Compound	Symmetry	System	Theory	Remark	Result
PoO2	Fm-3m, #225	substitutional Ta impurity at the Po site, under the most favorable growth conditions for the defect	r²SCAN with HSE06 band edges	further charges may be stable	formation energy at the VBM for charge state +1 -2.04 eV; formation energy at the VBM for charge state 0 0.55 eV
La3ONS2	C2/m	C on O's site, in the growth that favours it most	r²SCAN with HSE06 band edges	-	formation energy at the VBM for charge state +1 0.24 eV
ZnInGaO4	R3m, #160	substitutional Gd impurity at the Ga site, under the most favorable growth conditions for the defect	r²SCAN with HSE06 band edges	-	formation energy at the VBM for charge state 0 1.43 eV
brownmillerite Sr2ScGaO5	-	substitutional Mg impurity at the Ga site, under the most favorable growth conditions for the defect	r²SCAN with HSE06 band edges	-	formation energy at the VBM for charge state 0 1.25 eV
LaYTe3	Cmcm, #63	La interstitial, under the most favorable growth conditions for the defect	r²SCAN+rVV10 with HSE06 band edges	further charges may be stable	formation energy at the VBM for charge state +3 0.72 eV; formation energy at the VBM for charge state +2 1.09 eV; formation energy at the VBM for charge state +1 1.57 eV; formation energy at the VBM for charge state 0 2.12 eV
monoclinic BaBiO3	C2/m, #12	H interstitial defect, under the most favorable growth conditions for the defect	r²SCAN with HSE06 band edges	further charges may be stable	formation energy at the VBM for charge state +1 0.24 eV
CuNb3O8	P21/c, #14	substitutional W impurity at the Nb site, Wyckoff site 4e at 0.25, 0.75, 0.42, growth conditions giving the lowest defect formation energy	r²SCAN with HSE06 band edges	further charges may be stable	formation energy at the VBM for charge state +1 -0.03 eV; formation energy at the VBM for charge state 0 1.40 eV
rutile TiO2	P42/mnm, #136	C interstitial defect, under the most favorable growth conditions for the defect	r²SCAN with HSE06 band edges	-	formation energy at the VBM for charge state +4 -7.68 eV; formation energy at the VBM for charge state +3 -4.57 eV
ScWN3	R3c, #161	W-on-Sc antisite, chemical potential limit: equilibrium with host decomposition phases	r²SCAN with HSE06 band edges	further charges may be stable	formation energy at the VBM for charge state +2 -2.60 eV; formation energy at the VBM for charge state +1 -0.17 eV
La3BO3N2	Pnma, #62	N-on-O antisite, growth environment most conducive to this defect, lattice site 4c (0.4, 0.25, 0.42)	r²SCAN with HSE06 band edges	-	formation energy at the VBM for charge state 0 1.16 eV; formation energy at the VBM for charge state -1 1.91 eV
Ba2BiTaO6	C2/m	Bi on Ba's site, in the growth that favours it most	r²SCAN with HSE06 band edges	further charges may be stable; The perfect crystal gains by a distortion that a defect or a carrier set off in another calculation, so it is probably unstable at 0 K, and these numbers are for the undistorted form	formation energy at the VBM for charge state +1 -0.23 eV
K2(OH)Br	P21/m, #11	substitutional F impurity at the O site, under the most favorable growth conditions for the defect	r²SCAN with HSE06 band edges	-	formation energy at the VBM for charge state +1 -0.75 eV
Sr2MgWO6	I4/m, #87	W vacancy, under the most favorable growth conditions for the defect	r²SCAN with HSE06 band edges	-	formation energy at the VBM for charge state +4 1.16 eV; formation energy at the VBM for charge state +3 1.69 eV; formation energy at the VBM for charge state +2 3.06 eV; formation energy at the VBM for charge state +1 5.12 eV; formation energy at the VBM for charge state -1 9.40 eV; formation energy at the VBM for charge state -2 11.49 eV
melilite-type Ba2MgGe2O7	-	Ge-on-Mg antisite, under the most favorable growth conditions for the defect	r²SCAN with HSE06 band edges	further charges may be stable	formation energy at the VBM for charge state +2 -6.24 eV; formation energy at the VBM for charge state +1 -1.93 eV; formation energy at the VBM for charge state 0 1.33 eV
stetindite (CeSiO4)	-	substitutional Nb impurity at the Ce site, under the most favorable growth conditions for the defect	r²SCAN with HSE06 band edges	further charges may be stable	formation energy at the VBM for charge state +1 -1.76 eV; formation energy at the VBM for charge state 0 0.69 eV
benitoite-type BaSi4O9	-	substitutional Fe impurity at the Si site, Wyckoff position 2c at (1/3, 2/3, 0), chemical potential limit giving the lowest defect formation energy	r²SCAN with HSE06 band edges	-	formation energy at the VBM for charge state +1 -0.37 eV; formation energy at the VBM for charge state 0 1.11 eV
rutile HfO2	P42/mnm	Zr on Hf's site, in the growth that favours it most	r²SCAN with HSE06 band edges	further charges may be stable	formation energy at the VBM for charge state 0 0.19 eV; formation energy at the VBM for charge state -1 5.47 eV; formation energy at the VBM for charge state -2 10.69 eV; formation energy at the VBM for charge state -3 16.67 eV; formation energy at the VBM for charge state -4 21.46 eV
Ba5Si2N6	P212121, #19	substitutional S impurity at the N site, Wyckoff position 4a at (0.14, 0.56, 0.56), chemical potentials set by the host's decomposition phases	r²SCAN with HSE06 band edges	further charges may be stable	formation energy at the VBM for charge state +1 0.68 eV
MgZn7O8	Cm, #8	H interstitial defect, under the most favorable growth conditions for the defect	r²SCAN with HSE06 band edges	-	formation energy at the VBM for charge state +1 -0.92 eV
rutile SnO2	P42/mnm	interstitial Sn, in the growth that favours it most	r²SCAN with HSE06 band edges	further charges may be stable	formation energy at the VBM for charge state +2 0.15 eV
Bi3InO6	R-3	interstitial In, in the growth that favours it most	r²SCAN with HSE06 band edges	further charges may be stable	formation energy at the VBM for charge state +2 -0.29 eV
Sr4AlNbO8	P21/c, #14	Nb vacancy, under the most favorable growth conditions for the defect	r²SCAN with HSE06 band edges	further charges may be stable	formation energy at the VBM for charge state -5 14.86 eV
GeSi2O6	C2/c	Al on Ge's site, in the growth that favours it most	r²SCAN with HSE06 band edges	further charges may be stable	formation energy at the VBM for charge state 0 1.53 eV; formation energy at the VBM for charge state -1 4.00 eV
Ca4Nb2O9	P21/c, #14	Nb vacancy, Wyckoff site 4e at 0.33, 0.51, 0.16, growth conditions giving the lowest defect formation energy	r²SCAN with HSE06 band edges	-	formation energy at the VBM for charge state +3 1.48 eV; formation energy at the VBM for charge state +2 2.98 eV; formation energy at the VBM for charge state 0 6.39 eV; formation energy at the VBM for charge state -1 7.88 eV; formation energy at the VBM for charge state -2 9.64 eV; formation energy at the VBM for charge state -3 11.70 eV
HgCdO2	R-3m, #166	substitutional Cl impurity at the O site, chemical potential limit: equilibrium with host decomposition phases	r²SCAN with HSE06 band edges	-	formation energy at the VBM for charge state +1 0.04 eV; formation energy at the VBM for charge state 0 1.89 eV
Ba(OH)Br	Pnma, #62	Br-on-O antisite, under the most favorable growth conditions for the defect	r²SCAN with HSE06 band edges	-	formation energy at the VBM for charge state +1 -1.78 eV
Y5ScN6	C2/m, #12	Sc interstitial, under the most favorable growth conditions for the defect	r²SCAN with HSE06 band edges	further charges may be stable	formation energy at the VBM for charge state +3 0.31 eV; formation energy at the VBM for charge state +2 1.37 eV
B-Nb2O5	-	substitutional Hf impurity at the Nb site, under the most favorable growth conditions for the defect	r²SCAN with HSE06 band edges	further charges may be stable	formation energy at the VBM for charge state -1 3.03 eV
rhombohedral perovskite BiAlO3	-	Al vacancy, under the most favorable growth conditions for the defect	r²SCAN with HSE06 band edges	-	formation energy at the VBM for charge state +1 3.54 eV
Y3CuO6	P-1, #2	substitutional Hf impurity at the Y site, Wyckoff position 1a at (0, 0, 0), chemical potentials set by the host's decomposition phases	r²SCAN with HSE06 band edges	further charges may be stable	formation energy at the VBM for charge state +1 -1.06 eV
double perovskite Ba2MgMoO6	-	substitutional F impurity at the O site, under the most favorable growth conditions for the defect	r²SCAN with HSE06 band edges	further charges may be stable	formation energy at the VBM for charge state 0 -0.03 eV
Mg2(BO3)F	Pnma	S on F's site, in the growth that favours it most	r²SCAN with HSE06 band edges	further charges may be stable	formation energy at the VBM for charge state +2 0.68 eV